Computed values

We ran r2SCAN+U on CoPO4 [C2221] and found that its mean on site force constant (Co) is 327 N/m, its mean on site force constant (P) is 926 N/m and its mean on site force constant (O) is 343 N/m.
We ran DFT (r2SCAN) on ZrMnP [Pnma] and found that its mean on site force constant (Zr) is 206 N/m, its mean on site force constant (Mn) is 162 N/m and its mean on site force constant (P) is 197 N/m.
When Zn5Te4Se [P3m1] is calculated with r2SCAN+rVV10, the mean on site force constant (Zn) is 91 N/m, the mean on site force constant (Te) is 131 N/m and the mean on site force constant (Se) is 109 N/m.
When thiospinel CuIr2S4 [Fd-3m] is calculated with DFT (r2SCAN), the mean on site force constant (Cu) is 72 N/m, the mean on site force constant (Ir) is 246 N/m and the mean on site force constant (S) is 187 N/m.
When NpAm6O12 [R-3] is calculated with DFT (r2SCAN), the mean on site force constant (Np) is 528 N/m, the mean on site force constant (Am) is 208 N/m and the mean on site force constant (O) is 121 N/m.
We ran DFT (r2SCAN) on MgSi(BO3)2 [R-3] and found that its mean on site force constant (Mg) is 143 N/m, its mean on site force constant (Si) is 478 N/m, its mean on site force constant (B) is 647 N/m and its mean on site force constant (O) is 403 N/m.
When RbSnIO6 [P6322] is calculated with DFT (r2SCAN), the mean on site force constant (Rb) is 36 N/m, the mean on site force constant (Sn) is 432 N/m, the mean on site force constant (I) is 863 N/m and the mean on site force constant (O) is 236 N/m.
We ran r2SCAN+U on MgMnP2O7 [C2] and found that its mean on site force constant (Mg) is 156 N/m, its mean on site force constant (Mn) is 136 N/m, its mean on site force constant (P) is 1019 N/m and its mean on site force constant (O) is 367 N/m.
When Ca2RhSbO6 [P21/c] is calculated with DFT (r2SCAN), the mean on site force constant (Ca) is 137 N/m, the mean on site force constant (Rh) is 431 N/m, the mean on site force constant (Sb) is 553 N/m and the mean on site force constant (O) is 204 N/m.
When Ag2CdSiTe3Se [Cm] is calculated with r2SCAN+rVV10, the mean on site force constant (Ag) is 55 N/m, the mean on site force constant (Cd) is 67 N/m, the mean on site force constant (Si) is 183 N/m, the mean on site force constant (Te) is 118 N/m and the mean on site force constant (Se) is 124 N/m.
When ZnCoF6 [R-3] is calculated with r2SCAN+U, the mean on site force constant (Zn) is 157 N/m, the mean on site force constant (Co) is 685 N/m and the mean on site force constant (F) is 151 N/m.
We ran DFT (r2SCAN) on MgZn2F6 [P42/mnm] and found that its mean on site force constant (Mg) is 190 N/m, its mean on site force constant (Zn) is 179 N/m and its mean on site force constant (F) is 117 N/m.
We ran r2SCAN+U on Ca5CoO6 [C2/m] and found that its mean on site force constant (Ca) is 163 N/m, its mean on site force constant (Co) is 88 N/m and its mean on site force constant (O) is 127 N/m.
When chalcopyrite LiGaTe2 is calculated with r2SCAN+rVV10, the mean on site force constant (Li) is 41 N/m, the mean on site force constant (Ga) is 130 N/m and the mean on site force constant (Te) is 105 N/m.
When CaFeTi(PO4)3 [R3c] is calculated with r2SCAN+U, the mean on site force constant (Ca) is 114 N/m, the mean on site force constant (Fe) is 286 N/m, the mean on site force constant (Ti) is 382 N/m, the mean on site force constant (P) is 994 N/m and the mean on site force constant (O) is 348 N/m.
When LiNbO3-type ZnSnO3 [R3c] is calculated with DFT (r2SCAN), the mean on site force constant (Zn) is 151 N/m, the mean on site force constant (Sn) is 409 N/m and the mean on site force constant (O) is 213 N/m.